Simulation summary

Task: estimate the DFT (PBEsol) result for In substituting for Ir (8-fold site) in Ti2FeIr2PdAl2 (P-4m2) (1 in 8).
Answer: density of states within about 0.4 eV of the Fermi level 0.535 states/eV per atom, spin polarisation near the Fermi level 27.32 %, net spin moment of the cell 2.322 μB and largest spin moment on one atom 0.874 μB

Task: estimate the SOGGA result for AuAg12Sn3 (Amm2).
Answer: density of states within about 0.4 eV of the Fermi level 0.292 states/eV per atom

Q: What does optB86b-vdW give for Fe at the Pt position (Fe_Pt) (next to 12 Pt) in CrPt7 (Fm-3m) (doped with 14.3% iron)?
A: The density of states within about 0.4 eV of the Fermi level is 1.063 states/eV per atom, the spin polarisation near the Fermi level is 7.72 %, the net spin moment of the cell is 7.119 μB and the largest spin moment on one atom is 3.221 μB.

Task: estimate the hybrid DFT (HSE06) result for Li at the Cu position (Li_Cu) in Ni2CuBi4 (P2_1/m) (1/4 substitution).
Answer: density of states within about 0.4 eV of the Fermi level 0.297 states/eV per atom

Q: What does DFT (r2SCAN) give for a neutral Ru vacancy defect (Vac_Ru) in Hf2Ru6C (Fm-3m) (supercell of 36 atoms)?
A: The density of states within about 0.4 eV of the Fermi level is 0.879 states/eV per atom.

Task: estimate the OFR2 result for Si at the As position (Si_As) (site 1 of 2) in SrLaAs2O8 (I-4) (1/4 substitution).
Answer: density of states within about 0.4 eV of the Fermi level 0.744 states/eV per atom

Q: What does r2SCAN+rVV10 give for Fe2Co3Ga (P-3m1)?
A: The density of states within about 0.4 eV of the Fermi level is 0.309 states/eV per atom, the spin polarisation near the Fermi level is 6.38 % and the largest spin moment on one atom is 3.052 μB.

Task: estimate the hybrid DFT (HSE06) result for a neutral C vacancy defect (Vac_C) (site 1 of 2) in Ti8C3N2 (C2/m) (supercell of 26 atoms).
Answer: density of states within about 0.4 eV of the Fermi level 0.451 states/eV per atom

Task: estimate the DFT (r2SCAN) result for Al substituting for Ni in Pd6NiCu (P4/mmm) (1 in 4).
Answer: density of states within about 0.4 eV of the Fermi level 1.028 states/eV per atom, spin polarisation near the Fermi level -28.86 %, net spin moment of the cell 7.099 μB and largest spin moment on one atom 1.053 μB

Q: What does rVV10 give for In3Te4 (R-3m)?
A: The density of states within about 0.4 eV of the Fermi level is 0.308 states/eV per atom.

Task: estimate the DFT (r2SCAN) result for Hg at the Al position (Hg_Al) (site 6 of 9) in Pt4Cu2Al9 (P3m1) (1/27 substitution).
Answer: density of states within about 0.4 eV of the Fermi level 0.187 states/eV per atom

Task: estimate the DFT (PBEsol) result for Cd at the Zn position (Cd_Zn) in Ir3ZnGa2 (P4/mmm) (1/4 substitution).
Answer: density of states within about 0.4 eV of the Fermi level 0.214 states/eV per atom

Q: What does DFT (PBEsol) give for a neutral Bi vacancy in CaAuBi (R-3m) (24-atom cell)?
A: The density of states within about 0.4 eV of the Fermi level is 0.217 states/eV per atom.

Task: estimate the MS-PBEl result for neutral C at an interstitial site (C_i) in La6PtSe3S2 (P-1) (supercell of 36 atoms).
Answer: density of states within about 0.4 eV of the Fermi level 0.536 states/eV per atom

Q: What does HISS give for a neutral C vacancy (next to 3 Ta and 3 W) in Ti2WTa2C5 (R3m) (40-atom cell)?
A: The density of states within about 0.4 eV of the Fermi level is 0.253 states/eV per atom.

Q: What does DFT (LDA) give for AgTlVF6 (F-43m)?
A: The density of states within about 0.4 eV of the Fermi level is 0.467 states/eV per atom, the spin polarisation near the Fermi level is 99.59 % and the largest spin moment on one atom is 1.020 μB.

Task: estimate the HSE12s result for Li at the Pt position (Li_Pt) (site 2 of 2) in D022 VPt3 (I4/mmm) (1/24 substitution).
Answer: density of states within about 0.4 eV of the Fermi level 0.547 states/eV per atom, spin polarisation near the Fermi level 23.25 %, net spin moment of the cell 12.15 μB and largest spin moment on one atom 2.095 μB

Task: estimate the hybrid DFT (HSE06) result for In substituting for Co in TaCo2 (Fd-3m) (1 in 16).
Answer: density of states within about 0.4 eV of the Fermi level 0.523 states/eV per atom, spin polarisation near the Fermi level 13.87 % and largest spin moment on one atom 2.296 μB

Task: estimate the r2SCAN+SOC result for neutral antisite Cu on the Pt sublattice (Cu_Pt) in Pt2CuIn (I4/mmm) (supercell of 32 atoms).
Answer: density of states within about 0.4 eV of the Fermi level 0.281 states/eV per atom

Q: What does hybrid DFT (HSE06) give for Ag9Al2Sn (P4/mmm)?
A: The density of states within about 0.4 eV of the Fermi level is 0.248 states/eV per atom.

Q: What does hybrid DFT (HSE06) give for Pt at the Cu position (Pt_Cu) (site 2 of 3) in Y6PdCu5 (Cmmm) (1/15 substitution)?
A: The density of states within about 0.4 eV of the Fermi level is 0.538 states/eV per atom.

Task: estimate the WC result for a neutral Rh vacancy (site 1 of 2) in TaRu2RhAl2 (P4mm) (48-atom cell).
Answer: density of states within about 0.4 eV of the Fermi level 0.574 states/eV per atom

Q: What does TM give for a neutral Nb vacancy defect (Vac_Nb) (site 2 of 2) in Nb4GaC2 (R-3m) (supercell of 28 atoms)?
A: The density of states within about 0.4 eV of the Fermi level is 0.452 states/eV per atom.

Task: estimate the DFT (r2SCAN) result for a neutral Hf-on-Ir antisite in Ca2HfIr3 (P63/mmc) (36-atom cell).
Answer: density of states within about 0.4 eV of the Fermi level 0.593 states/eV per atom

Task: estimate the BEEF-vdW result for Ge at the Al position (Ge_Al) (site 2 of 8) in Zr3NbAl12 (P4mm) (1/24 substitution).
Answer: density of states within about 0.4 eV of the Fermi level 0.334 states/eV per atom

Task: estimate the DFT (PBEsol) result for Cl at the S position (Cl_S) (8-fold site) in CsCu4S3 (P4/mmm) (doped with 8.33% chlorine) (remark: doubtful: the average over energy may be far from the value at the Fermi level itself, and can even change the other way).
Answer: density of states within about 0.4 eV of the Fermi level 0.454 states/eV per atom

Task: estimate the rSCAN result for MnCo2Fe3 (P-3m1).
Answer: density of states within about 0.4 eV of the Fermi level 0.572 states/eV per atom, spin polarisation near the Fermi level -55.63 % and largest spin moment on one atom 3.143 μB

Q: What does DFT (r2SCAN) give for Ca at the Sr position (Ca_Sr) in SrMg4Ge3 (P4/mmm) (1/4 substitution)?
A: The density of states within about 0.4 eV of the Fermi level is 0.141 states/eV per atom.

Q: What does DFT (r2SCAN) give for Co substituting for Pd (site 2 of 3) in Hf4RhPd3 (Pm) (1 in 12)?
A: The density of states within about 0.4 eV of the Fermi level is 0.701 states/eV per atom.

Q: What does MS1 give for Nb at the Hf position (Nb_Hf) in Hf2Si (I4/mcm) (1/16 substitution)?
A: The density of states within about 0.4 eV of the Fermi level is 0.428 states/eV per atom.

Task: estimate the TM result for Fe at the Ni position (Fe_Ni) in MnNiN2 (I-42d) (1/8 substitution).
Answer: density of states within about 0.4 eV of the Fermi level 0.692 states/eV per atom

Task: estimate the BEEF-vdW result for In substituting for Cu in Pt7Cu (Fm-3m) (1 in 4).
Answer: density of states within about 0.4 eV of the Fermi level 1.186 states/eV per atom